Simulation summary

When cubic Na2S (110) on c-BN (110) is calculated with r2SCAN+rVV10 with HSE06 band edges, the valence-band offset (Na2S minus BN) is 0.416 eV and the conduction-band offset (Na2S minus BN) is -1.79 eV.

We ran r2SCAN+rVV10 on P4/mbm Mo3B2(100) on Fm-3m Li2Te(110) and found that its minimum atom–atom distance between film and substrate is 2.22 angstrom and its interface dipole Δ is 1.03 eV.

When the cubic CdF2 (111)/wurtz-kesterite Ag2ZnSiS4 (010) interface is calculated with r2SCAN+rVV10, the work per unit area to separate the interface into two free surfaces is 0.675 J/m^2, the minimum atom–atom distance between film and substrate is 1.98 angstrom and the interface dipole Δ is -0.0480 eV.

When 4H SiC (11-20) on orthorhombic AlGaN2 (100) [wurtzite (11-20)], fit 2 is calculated with r2SCAN+rVV10 with HSE06 band edges, the valence-band offset (SiC minus AlGaN2) is 1.44 eV and the conduction-band offset (SiC minus AlGaN2) is 0.192 eV.

When rhombohedral ThSrN2 (R-3m, #166) is calculated with HSE06 hybrid DFT, the calculated electronic band gap is 1.90 eV.

When the NaSbO3/SrHf0.25Ti0.75O3 interface (substrate: SrHf0.25Ti0.75O3(001)) is calculated with a dielectric-dependent hybrid + spin-orbit coupling (remark: this method failed a lab check: barrier for electrons), the conduction-band offset (SrHf0.25Ti0.75O3 minus NaSbO3) is 1.56 eV.

We ran HSE06 + spin-orbit coupling on the InAs/InAlAs (In fraction 0.375) interface (substrate: InAs0.25P0.75(001)) and found that its conduction-band offset (In0.375Al0.625As minus InAs) is 0.843 eV, its valence-band offset (InAs minus In0.375Al0.625As) is 0.348 eV, its calculated energy gap of InAs is 0.318 eV and its calculated energy gap of In0.375Al0.625As is 1.51 eV.

When monolayer MoSi2N4 on graphite is calculated with r2SCAN+rVV10 with HSE06 band edges (remark: this method failed a lab check: a barrier's change between two contacts, against spectra), the n-SBH is 0.953 eV and the p-SBH is 1.42 eV.

When the fcc Au (111)/zircon-type GdVO4 (110) interface is calculated with r2SCAN+rVV10, the minimum atom–atom distance between film and substrate is 2.42 angstrom and the interface dipole Δ is 0.328 eV.

When the TaN (10-11) (P-6m2)/orthorhombic BiTi8O7 (010) interface is calculated with r2SCAN+rVV10, the work per unit area to separate the interface into two free surfaces is 3.45 J/m^2, the minimum atom–atom distance between film and substrate is 2.20 angstrom and the contact potential difference (CPD) is 0.843 eV.

We ran r2SCAN+rVV10 on the cubic PtP2 (110)/orthorhombic MoO3 (100) interface and found that its work per unit area to separate the interface into two free surfaces is 0.588 J/m^2, its minimum atom–atom distance between film and substrate is 1.56 angstrom and its interface dipole Δ is -1.33 eV.

When a hexagonal Ru (10-11)/cubic BAs (110) Schottky contact is calculated with r2SCAN+rVV10 with HSE06 band edges (remark: this method failed a lab check: a barrier's change between two metals on one substrate), the n-SBH is 1.24 eV and the p-SBH is 0.511 eV.

We ran r2SCAN+rVV10 with HSE06 band edges on monoclinic LaVO4 (001) on monoclinic PbTi3O7 (001) and found that its valence-band offset (LaVO4 minus PbTi3O7) is -2.12 eV and its conduction-band offset (LaVO4 minus PbTi3O7) is -0.285 eV.

We ran r2SCAN+rVV10 on the fcc Al (110)/cubic SiGe (110) interface, fit 2 (remark: this method failed a lab check: work of separation) and found that its work per unit area to separate the interface into two free surfaces is 1.71 J/m^2.

We ran r2SCAN+rVV10 on the cubic ZnSe (110)/cubic C (110) interface, fit 2 and found that its minimum atom–atom distance between film and substrate is 2.00 angstrom.

We ran r2SCAN+rVV10 on the cubic CaTe (100)/orthorhombic LaOS (201) interface and found that its work per unit area to separate the interface into two free surfaces is 0.663 J/m^2, its minimum atom–atom distance between film and substrate is 2.24 angstrom and its interface dipole Δ is 0.698 eV.